DFT results

| formula | space group | system | theory | remark | result |
|---|---|---|---|---|---|
| AsSe₂ | C2/m, No. 12 | 2D form, 1 ML | LDA | doubtful: it includes the strain energy of another functional's geometry | ΔH_f 0.06 eV atom⁻¹ |
| In₄CuPt₂ | R3̄m, No. 166 | - | HSE06 | - | density of states within about 0.4 eV of the Fermi energy 0.386 states/eV per atom |